DFT results

Crystal, Space group, System, Functional, Remark, Ratio to the bulk's conductivity (at the same constant relaxation time)
Al3Sc, Pm-3m, "free-standing 0.71 nm thick (111) film, 3 atomic layers, with 3.5 O atoms/nm² adsorbed in an ordered layer on the top face, 300 K, current along [10-1]", PBEsol on rescaled r2SCAN geometries, not checked against measurements, 0.282